Computed values

At the HSE06 hybrid DFT level, vaterite-type ErBO3 (No. 15) (remark: 4f moments left out) shows a magnetic moment of 0.0 Bohr magnetons per atom.
According to r2SCAN meta-GGA, Mn3Co4Si (No. 229) has a magnetic moment of 1.6 Bohr magnetons per atom.